Simulation summary

compound & space group & system & theory & result \\
\hline
Hf4SbN4Te & P-3m1 & - & r2SCAN & bulk modulus 148 GPa \\
trigonal Ti$_3$CN & P3$_1$12 & face: (1 1 4) & r2SCAN & mean surface energy of the equilibrium shape 2.01 J/m²; share of the equilibrium shape on its main form of face 95 %; flatness of the equilibrium shape 1.05; elongation of the equilibrium shape 1; formation energy of a 5 nm particle -1.109 eV per atom; share of the equilibrium shape on {114} 0.0 % \\
Cs3Al12O4N10 & P-42m & - & r2SCAN+rVV10 & volume 16.6 Å³/atom \\
Cu57S8 & P4mm & - & r2SCAN+rVV10 & formation energy -0.04 eV/atom \\